Simulation summary

tetragonal Bi$_{2}$InBa (P4/mmm) by r2SCAN+rVV10 => second-order elastic constant C$_{11}$ 61.3 GPa, second-order elastic constant C$_{12}$ 30.0 GPa, second-order elastic constant C$_{13}$ 28.1 GPa, second-order elastic constant C$_{33}$ 60.7 GPa, second-order elastic constant C$_{44}$ 25.2 GPa, second-order elastic constant C$_{66}$ 24.4 GPa
orthorhombic Gd$_{2}$GeO$_{5}$ (Pnma) by r2SCAN => second-order elastic constant C$_{11}$ 209 GPa, second-order elastic constant C$_{12}$ 95.9 GPa, second-order elastic constant C$_{13}$ 101 GPa, second-order elastic constant C$_{22}$ 246 GPa, second-order elastic constant C$_{23}$ 126 GPa, second-order elastic constant C$_{33}$ 220 GPa
trigonal Cd$_{2}$PbCl$_{6}$ (P$\bar{3}$1m) by r2SCAN+rVV10 => second-order elastic constant C$_{11}$ 60.3 GPa, second-order elastic constant C$_{12}$ 36.8 GPa, second-order elastic constant C$_{13}$ 32.4 GPa, second-order elastic constant C$_{33}$ 44.3 GPa, second-order elastic constant C$_{44}$ 16.5 GPa, second-order elastic constant C$_{15}$ 6.3 GPa
α-LaS2 (P21/c) by r2SCAN => second-order elastic constant C$_{44}$ 45.9 GPa, second-order elastic constant C$_{55}$ 34.7 GPa, second-order elastic constant C$_{66}$ 34.8 GPa, second-order elastic constant C$_{15}$ 2.0 GPa, second-order elastic constant C$_{25}$ 4.9 GPa, second-order elastic constant C$_{35}$ 8.0 GPa
AgPtF6 (C2/c) by r2SCAN => second-order elastic constant C$_{11}$ 58.1 GPa, second-order elastic constant C$_{12}$ 27.6 GPa, second-order elastic constant C$_{13}$ 35.5 GPa, second-order elastic constant C$_{22}$ 51.0 GPa, second-order elastic constant C$_{23}$ 34.8 GPa, second-order elastic constant C$_{33}$ 70.6 GPa
monoclinic Al$_{4}$W$_{3}$Ge$_{2}$ (C2) by r2SCAN => second-order elastic constant C$_{44}$ 66.1 GPa, second-order elastic constant C$_{55}$ 78.3 GPa, second-order elastic constant C$_{66}$ 137 GPa, second-order elastic constant C$_{15}$ -1.0 GPa, second-order elastic constant C$_{25}$ 3.5 GPa, second-order elastic constant C$_{35}$ 19.5 GPa
monoclinic IrNbSe$_{4}$ (Cm) by r2SCAN+rVV10 => second-order elastic constant C$_{44}$ 45.4 GPa, second-order elastic constant C$_{55}$ 15.5 GPa, second-order elastic constant C$_{66}$ 25.6 GPa, second-order elastic constant C$_{15}$ -0.5 GPa, second-order elastic constant C$_{25}$ -9.4 GPa, second-order elastic constant C$_{35}$ -37.8 GPa
monoclinic InPdCa$_{2}$O$_{6}$ (P2$_{1}$/c) by r2SCAN => second-order elastic constant C$_{46}$ 2.6 GPa
cubic ZnNi$_{6}$Y$_{12}$ (Im$\bar{3}$) by r2SCAN => second-order elastic constant C$_{11}$ 87.9 GPa, second-order elastic constant C$_{12}$ 39.9 GPa, second-order elastic constant C$_{44}$ 24.3 GPa
Ag2CdZn3Ga2S8 (P1) by r2SCAN => second-order elastic constant C$_{45}$ -0.1 GPa, second-order elastic constant C$_{46}$ 0.1 GPa, second-order elastic constant C$_{56}$ 0.0 GPa
tetragonal Ni$_{4}$ScGe$_{2}$ (P4$_{2}$/mnm) by r2SCAN => second-order elastic constant C$_{11}$ 200 GPa, second-order elastic constant C$_{12}$ 137 GPa, second-order elastic constant C$_{13}$ 143 GPa, second-order elastic constant C$_{33}$ 261 GPa, second-order elastic constant C$_{44}$ 80.8 GPa, second-order elastic constant C$_{66}$ 85.2 GPa
K2Cu3Ge5O14 (P-1) by r2SCAN => second-order elastic constant C$_{44}$ 30.5 GPa, second-order elastic constant C$_{55}$ 40.9 GPa, second-order elastic constant C$_{66}$ 29.4 GPa, second-order elastic constant C$_{14}$ -9.6 GPa, second-order elastic constant C$_{15}$ -7.5 GPa, second-order elastic constant C$_{16}$ -14.6 GPa
orthorhombic ZnRuNiY$_{2}$ (Imm2) by r2SCAN => second-order elastic constant C$_{11}$ 149 GPa, second-order elastic constant C$_{12}$ 73.3 GPa, second-order elastic constant C$_{13}$ 93.8 GPa, second-order elastic constant C$_{22}$ 151 GPa, second-order elastic constant C$_{23}$ 59.1 GPa, second-order elastic constant C$_{33}$ 160 GPa
orthorhombic IrRh$_{2}$Co$_{2}$Ca$_{2}$B$_{4}$ (Fmmm) by r2SCAN => second-order elastic constant C$_{11}$ 336 GPa, second-order elastic constant C$_{12}$ 107 GPa, second-order elastic constant C$_{13}$ 113 GPa, second-order elastic constant C$_{22}$ 258 GPa, second-order elastic constant C$_{23}$ 146 GPa, second-order elastic constant C$_{33}$ 342 GPa
monoclinic TaHf$_{3}$B$_{4}$ (Pm) by r2SCAN => second-order elastic constant C$_{46}$ 1.9 GPa
monoclinic Ir$_{3}$S$_{4}$ (C2/m) by r2SCAN => second-order elastic constant C$_{11}$ 345 GPa, second-order elastic constant C$_{12}$ 91.4 GPa, second-order elastic constant C$_{13}$ 113 GPa, second-order elastic constant C$_{22}$ 328 GPa, second-order elastic constant C$_{23}$ 127 GPa, second-order elastic constant C$_{33}$ 332 GPa
orthorhombic AgY$_{3}$N (Imma) by r2SCAN => second-order elastic constant C$_{44}$ 46.1 GPa, second-order elastic constant C$_{55}$ 41.7 GPa, second-order elastic constant C$_{66}$ 53.0 GPa
orthorhombic MnVNb (Imma) by r2SCAN => second-order elastic constant C$_{11}$ 289 GPa, second-order elastic constant C$_{12}$ 89.9 GPa, second-order elastic constant C$_{13}$ 135 GPa, second-order elastic constant C$_{22}$ 306 GPa, second-order elastic constant C$_{23}$ 80.9 GPa, second-order elastic constant C$_{33}$ 262 GPa
orthorhombic Sn$_{2}$AuCa (Cmcm) by r2SCAN (remark: elastically unstable) => second-order elastic constant C$_{44}$ -4.6 GPa, second-order elastic constant C$_{55}$ 42.4 GPa, second-order elastic constant C$_{66}$ 16.1 GPa
monoclinic In$_{2}$Zn$_{2}$Rh$_{3}$ (C2/m) by r2SCAN => second-order elastic constant C$_{46}$ 12.2 GPa
monoclinic BaLiBS$_{3}$ (P2$_{1}$/c) by r2SCAN => second-order elastic constant C$_{44}$ 20.7 GPa, second-order elastic constant C$_{55}$ 19.7 GPa, second-order elastic constant C$_{66}$ 21.2 GPa, second-order elastic constant C$_{15}$ -4.1 GPa, second-order elastic constant C$_{25}$ 3.4 GPa, second-order elastic constant C$_{35}$ 10.1 GPa
VO2F (P1) by r2SCAN => second-order elastic constant C$_{11}$ 72.7 GPa, second-order elastic constant C$_{12}$ -12.4 GPa, second-order elastic constant C$_{13}$ 28.9 GPa, second-order elastic constant C$_{22}$ 44.5 GPa, second-order elastic constant C$_{23}$ 13.4 GPa, second-order elastic constant C$_{33}$ 142 GPa
monoclinic GaIrZr$_{2}$ (P2$_{1}$/m) by r2SCAN => second-order elastic constant C$_{11}$ 241 GPa, second-order elastic constant C$_{12}$ 107 GPa, second-order elastic constant C$_{13}$ 96.0 GPa, second-order elastic constant C$_{22}$ 219 GPa, second-order elastic constant C$_{23}$ 143 GPa, second-order elastic constant C$_{33}$ 159 GPa
tetragonal Sr$_{4}$SiAs$_{4}$ (P4$_{2}$/nmc) by r2SCAN+rVV10 => second-order elastic constant C$_{11}$ 85.9 GPa, second-order elastic constant C$_{12}$ 36.8 GPa, second-order elastic constant C$_{13}$ 24.7 GPa, second-order elastic constant C$_{33}$ 87.9 GPa, second-order elastic constant C$_{44}$ 25.8 GPa, second-order elastic constant C$_{66}$ 42.9 GPa